First-principles data

Compound  Symmetry  Case  Theory  Remark  Result  measured
ordered Sn₀.₂₅Si₀.₇₅O₂  Pmm2, orthorhombic  ε_[001] = -2%, uniaxial  DFT-PBE  -  volume 9.1 Å³ per atom  -
ordered In₀.₅Ga₀.₅S₀.₅Se₀.₅  P6̄m2, hexagonal  +1% isotropic strain within the (0001) plane  PBE+D3(BJ)  -  energy relative to the unstrained cell 1.380 meV/atom; mean in-plane stress, positive in tension 0.942 GPa  -
ordered Sc₀.₈Al₀.₂N  R3̄m, rhombohedral  -2.4% isotropic strain within the (0001) plane  DFT-PBE  -  energy relative to the unstrained cell 20.54 meV/atom; mean in-plane stress, positive in tension -13.03 GPa  -
ReBiO4  Cmcm  -  rSCAN  -  density of states within about 0.4 eV of the Fermi level 0.230 states/eV per atom  -
PtPdSi  P6̄2m, hexagonal  -1.5% isotropic strain within the (0001) plane  r²SCAN+SOC  -  density of states within about 0.2 eV of the Fermi level 0.180 states/eV per atom; energy relative to the unstrained cell 5.337 meV/atom; mean in-plane stress, positive in tension -4.002 GPa  -
TiO₂-II  Pbcn, orthorhombic  ε_[010] = +2%, uniaxial  GFN1-xTB (tight binding)  doubtful  mean electron mass 5.12 electron masses  unstrained TiO2 (anatase, I41/amd): electron mass = 1 m_e (smallest effective mass, slightly oxygen-deficient)
ordered Ga₀.₆Al₀.₄N  I4̄m2, tetragonal  ε_[100] = +1%, uniaxial  PET-MAD-S 1.6 (machine-learned potential)  -  energy relative to the unstrained cell 0.964 meV/atom; uniaxial stress, positive in tension 2.901 GPa  -
Cd2AuAg  Fm-3m  on the lattice of Mg2AuAg  DFT (LDA)  -  mean distance to the nearest neighbour 2.790 Å; mean distance from the Cd site to its 8 nearest neighbours 2.790 Å  -
CoCuGe2  Pmn21  +1% biaxial strain in the (100) plane, other dimensions held  DFT-PBEsol  -  mean distance to the nearest neighbour 2.355 Å; shortest distance from Ge to its first shell of neighbours 2.337 Å; longest distance from Ge to its first shell of neighbours 2.862 Å  -
GaHg  P2₁3, cubic  +2% axial strain along [001] at fixed cross-section  DFT-PBE  -  density of states within about 0.2 eV of the Fermi level 0.453 states/eV per atom; uniaxial stress, positive in tension 0.491 GPa  -
Ga5AlAs6  P3m1  +2.4% biaxial strain in the (0001) plane  GFN1-xTB (tight binding)  -  energy relative to the unstrained cell 9.586 meV/atom; mean in-plane stress, positive in tension 2.644 GPa  -
1T-IrTe₂  -  -  DFT-PBE  -  lowest optical phonon at the zone centre (negative if imaginary) 116.6 cm⁻¹  -